[r2SCAN+rVV10] rhombohedral ordered CoGe0.5Si0.5 (R3), neutral Co vacancy (site 3 of 4), 32-atom cell, from the pure elements (remark: doubtful: the cells may be in different spin or electronic states, so their differences needn't come from the stated change): formation energy E_f = 1.0 eV